Simulation summary

r²SCAN run on Ru-substituting Ta at the [001] symmetric tilt Σ5 (310) grain boundary in CsCl-type RuAl, one segregated atom for every 0.84 nm² of boundary (remark: not checked against measurements) finished: E_seg,min (from a substitutional site in bulk RuAl, negative if bound) = -1.32 eV